r²SCAN+D3(BJ) run on KZrPO5 (C2/c) finished: effective mass of electrons = 1.46 m_0
hybrid DFT (HSE06) run on LiSr2AuO4 (P4/mmm) (remark: doubtful) finished: effective mass of electrons = 0.35 m_0
DFT (r2SCAN) run on ordered PbSe0.8Te0.2 (R-3m) (remark: doubtful) finished: effective mass of electrons = 0.16 m_0
DFT (LDA) run on Mg2ZrS4 (C2/m) (remark: doubtful) finished: effective mass of electrons = 0.63 m_0
DFT-PBEsol run on ordered Sc0.25Ga0.25Al0.5N (R3m) (remark: doubtful) finished: effective mass of electrons = 0.26 m_0
DFT (r2SCAN) run on ordered K0.5Na0.5AgSe (P-3m1) finished: effective mass of electrons = 0.08 m_0
HSEsol run on HgTlBiSnBr4 (Cm) finished: effective mass of electrons = 0.29 m_0
DFT-PBEsol run on Li3AgI4 (I-42m) finished: effective mass of electrons = 0.31 m_0
DFT (LDA) run on ordered Na0.5Li1.5SnO3 (P1) finished: effective mass of electrons = 0.42 m_0
DFT (r2SCAN) run on ordered Sn0.8Ge0.2S (I4) finished: effective mass of electrons = 0.25 m_0
DFT (LDA) run on Sb2SO6 (C2/c) (remark: doubtful: it relaxed to a cell whose proportions differ from the given one's by over 8%) finished: effective mass of electrons = 0.64 m_0
DFT (r2SCAN) run on Na2CdSnO4 (I-4) finished: effective mass of electrons = 0.35 m_0